Computed values

MACE-MPA-0 (machine-learned potential) run on LiLu2NbO6 [P21/c, monoclinic] finished: atomic volume = 12 Å³ per atom
HSE06 run on NaGeP [R3m, rhombohedral] finished: computed minimum vertical band gap = 2.169 eV, orientationally averaged effective hole mass (harmonic average) = 0.424 m0
PBEsol run on Co5Ga4Al [P4/mmm, tetragonal], -1.5% uniaxial strain along [110] finished: strain energy E_s = 1.729 meV per atom, uniaxial tensile stress (negative in compression) = -3.077 GPa
MVS run on TaW3S4Se4 [Imm2, orthorhombic] finished: computed band gap = 0.0 eV